First-principles data

formula, space group, theory, energy of formation [eV per atom]
LaYSbO2, #107, r²SCAN, -2.95